| compound | symmetry | theory | average DOS within approximately ±0.4 eV of the Fermi level [states/eV per atom] |
|---|---|---|---|
| BaPd2As2 | P4/mmm | LAK | 0.342 |
| triclinic Sn2SiGeSe8 | P-1 | GGA-PBEsol | 0.249 |